Task: estimate the HSE06 result for Cs2TeCl4I2 in I4/mmm (at 4.5 GPa).
Answer: calculated minimum direct band gap 2.229 eV

Task: estimate the OFR2 result for tetragonal Cs5AuO2Se in P4/mmm.
Answer: atomic volume 36 Å³ per atom

Task: estimate the PET-OMAD-S (machine-learned potential) result for monoclinic niobium tantalum carbide (NbTa2C3) in C2/m.
Answer: maximum zone-centre phonon frequency ω_max of the modelled cell 689.0 cm^-1

Q: What does WC give for orthorhombic VCu2 intermetallic in Immm?
A: The calculated band gap is 0.0 eV.